CuPt-ordered GaAlAs2
functional: r2SCANh
total magnetic moment per atom: 0.0 μB/atom

CaAl2O4 (space group Fd-3m)
functional: r2SCAN meta-GGA
total magnetic moment per atom: 0.0 μB/atom

LiCa4GaAs2Te3 (space group P21/c)
functional: r2SCAN+rVV10
total magnetic moment per atom: 0.0 μB/atom

Ho2Zn(SO4)2(TeO3)2 (space group P-1)
functional: r2SCAN meta-GGA
remark: 4f moments left out
total magnetic moment per atom: 0.0 μB/atom

Sc4Hf2C5 (space group C2/m)
functional: r2SCAN meta-GGA
total magnetic moment per atom: 0.0 μB/atom

irarsite (IrAsS) (space group P213)
functional: r2SCAN+rVV10
total magnetic moment per atom: 0.0 μB/atom

Ti4Pt2C3 (space group P4/mmm)
functional: r2SCAN meta-GGA
total magnetic moment per atom: 0.0 μB/atom

Ti3W2Si3 (space group P63/mcm)
functional: r2SCAN meta-GGA
total magnetic moment per atom: 0.0 μB/atom